theta-alumina (C2/m, No. 12), diffusion of interstitial Ni, path: the lowest for long-range travel along one line, charge +2
functional: r2SCAN
remark: a rival form or path lies close; the supercell may bias an open shell's anisotropy; not checked against measurements
lowest principal component of the activation elastic dipole tensor, transition state minus the orientation average of the ground state (positive if the crystal expands): -10.9 eV
middle eigenvalue of ΔP = P_saddle − ⟨P_ground state⟩, with ⟨ ⟩ the average over orientations (positive for lattice expansion): 3.7 eV
largest eigenvalue of ΔP_ij = P_ij(saddle) − ⟨P_ij(ground state)⟩ averaged over orientations (positive for lattice expansion): 9.5 eV

zirconium silicate (I41/amd, No. 141), diffusion of interstitial Br, path: the lowest for long-range travel along one line, charge +1
functional: PBEsol
remark: a rival form or path lies close; not checked against measurements
lowest principal component of the activation elastic dipole tensor, transition state minus the orientation average of the ground state (positive if the crystal expands): -6.1 eV
middle eigenvalue of ΔP = P_saddle − ⟨P_ground state⟩, with ⟨ ⟩ the average over orientations (positive for lattice expansion): 0.1 eV
largest eigenvalue of ΔP_ij = P_ij(saddle) − ⟨P_ij(ground state)⟩ averaged over orientations (positive for lattice expansion): 17.9 eV